Calculated properties

r2SCAN+U gives Cr<sub>4</sub>OF<sub>11</sub> [P1] a chromium 3d occupation number per atom of 3.8, a Cr 3d-band center vs. VBM (occupied states) of -2.77 eV, an oxygen 2p occupation number per atom of 4.6, an O 2p-band center vs. VBM (occupied states) of -3.31 eV, a fluorine 2p occupation number per atom of 5.6 and a F 2p-band center vs. VBM (occupied states) of -4.25 eV. DFT-r2SCAN predicts that Pd<sub>8</sub>Ge<sub>2</sub>Si [C2/m] has a palladium 4d occupation number per atom of 9.3, a centroid of the occupied Pd 4d PDOS (E<sub>F</sub> = 0) of -3.11 eV, a germanium 4s occupation number per atom of 1.4, a centroid of the occupied Ge 4s PDOS (E<sub>F</sub> = 0) of -9.50 eV, a germanium 4p occupation number per atom of 2.7 and a centroid of the occupied Ge 4p PDOS (E<sub>F</sub> = 0) of -4.36 eV. DFT-r2SCAN gives Sc5Pt2 [Ibam] a scandium 3d occupation number per atom of 1.9, a centroid of the occupied Sc 3d PDOS (E<sub>F</sub> = 0) of -1.66 eV, a platinum 5d occupation number per atom of 8.9 and a centroid of the occupied Pt 5d PDOS (E<sub>F</sub> = 0) of -3.79 eV. DFT-r2SCAN predicts that YRhAl [Pnma] has an yttrium 4d occupation number per atom of 2.0, a centroid of the occupied Y 4d PDOS (E<sub>F</sub> = 0) of -2.42 eV, a rhodium 4d occupation number per atom of 8.5, a centroid of the occupied Rh 4d PDOS (E<sub>F</sub> = 0) of -2.60 eV, an aluminum 3p occupation number per atom of 2.1 and a centroid of the occupied Al 3p PDOS (E<sub>F</sub> = 0) of -2.80 eV. r2SCAN+U gives Ce<sub>3</sub>BiO<sub>4</sub>Cl<sub>4</sub> [Pmm2] a cerium 5d occupation number per atom of 1.2, a Ce 5d-band center vs. VBM (occupied states) of -4.58 eV, a cerium 4f occupation number per atom of 1.2, a Ce 4f-band center vs. VBM (occupied states) of -0.40 eV, a bismuth 6s occupation number per atom of 1.8 and a Bi 6s-band center vs. VBM (occupied states) of -10.08 eV. DFT-r2SCAN gives HfTaSi<sub>2</sub>As<sub>2</sub> [P4mm] a hafnium 5d occupation number per atom of 3.2, a centroid of the occupied Hf 5d PDOS (E<sub>F</sub> = 0) of -2.90 eV, a tantalum 5d occupation number per atom of 4.1, a centroid of the occupied Ta 5d PDOS (E<sub>F</sub> = 0) of -3.07 eV, a silicon 3p occupation number per atom of 2.8 and an arsenic 4s occupation number per atom of 1.6. r2SCAN+rVV10 predicts that Cs<sub>2</sub>Pu<sub>3</sub>Se<sub>6</sub> [C2/m] has a cesium 5p occupation number per atom of 6.0, a centroid of the occupied Cs 5p PDOS (E<sub>F</sub> = 0) of -8.94 eV, a plutonium 6d occupation number per atom of 2.1, a plutonium 5f occupation number per atom of 5.2, a centroid of the occupied Pu 5f PDOS (E<sub>F</sub> = 0) of -1.24 eV and a selenium 4p occupation number per atom of 4.6. DFT-r2SCAN gives Au<sub>4</sub>Al [I4/m] a gold 5d occupation number per atom of 9.7, a centroid of the occupied Au 5d PDOS (E<sub>F</sub> = 0) of -4.82 eV, an aluminum 3p occupation number per atom of 2.5 and a centroid of the occupied Al 3p PDOS (E<sub>F</sub> = 0) of -4.81 eV. DFT-r2SCAN predicts that Y<sub>3</sub>Ag<sub>2</sub>Sn<sub>4</sub> [C2/m] has a tin 5p occupation number per atom of 3.0 and a centroid of the occupied Sn 5p PDOS (E<sub>F</sub> = 0) of -2.84 eV. DFT-r2SCAN predicts that Pd<sub>12</sub>Ag<sub>3</sub>Al [P4/mmm] has a palladium 4d occupation number per atom of 9.4, a centroid of the occupied Pd 4d PDOS (E<sub>F</sub> = 0) of -2.43 eV, a silver 4d occupation number per atom of 9.8, a centroid of the occupied Ag 4d PDOS (E<sub>F</sub> = 0) of -4.33 eV, an aluminum 3p occupation number per atom of 1.9 and a centroid of the occupied Al 3p PDOS (E<sub>F</sub> = 0) of -3.98 eV. DFT-r2SCAN predicts that Fe<sub>3</sub>Pd<sub>3</sub>Pt<sub>2</sub> [Pmmm] has an iron 3d occupation number per atom of 6.5, a centroid of the occupied Fe 3d PDOS (E<sub>F</sub> = 0) of -3.58 eV, a palladium 4d occupation number per atom of 9.3, a centroid of the occupied Pd 4d PDOS (E<sub>F</sub> = 0) of -3.28 eV, a platinum 5d occupation number per atom of 9.1 and a centroid of the occupied Pt 5d PDOS (E<sub>F</sub> = 0) of -3.50 eV. r2SCAN+rVV10 predicts that C₄H₅ErN₂O₇S [P2₁/c, no. 14] has an erbium 5d occupation number per atom of 1.2, an Er 5d-band center vs. VBM (occupied states) of -4.56 eV, a carbon 2p occupation number per atom of 2.4, a C 2p-band center vs. VBM (occupied states) of -5.55 eV, an oxygen 2p occupation number per atom of 4.8 and an O 2p-band center vs. VBM (occupied states) of -3.79 eV.